First-principles data

* MgCd₂Se₃ (C2, No. 5): GAM (remark: doubtful: it includes the strain energy of another functional's geometry) energy relative to the composition-weighted average of CdSe and MgSe in their P3121 forms 7.480 meV/atom